Calculated properties

With PBEsol, we obtain for Sn₂Ir (space group Fm-3m) ((001) biaxial strain, ε = -0.8%) a density of states within about 0.2 eV of the Fermi level of 0.424 states/eV per atom, a mean Fermi velocity of 7.659 10⁵ m/s, an energy relative to the unstrained cell of 1.485 meV/atom and a mean in-plane stress, positive in tension of -1.333 GPa.

Calculations on CoAg₄ (space group Ibam) (ε = +1.5% along [100], all other strain components zero) with HSE06 yield a density of states within about 0.2 eV of the Fermi level of 0.263 states/eV per atom, a spin polarisation near the Fermi level of -6.22 % and a largest spin moment on one atom of 2.184 μB.

With BEEF-vdW, we obtain for Al3CdBi (space group P21/m) a density of states within about 0.2 eV of the Fermi level of 0.477 states/eV per atom.

With r2SCAN, we obtain for ScAuIn5 (space group P4/mmm) (-3% uniaxial strain along [001], other dimensions held) a density of states within about 0.2 eV of the Fermi level of 0.408 states/eV per atom, an energy relative to the unstrained cell of 7.158 meV/atom and a uniaxial stress, positive in tension of -3.534 GPa.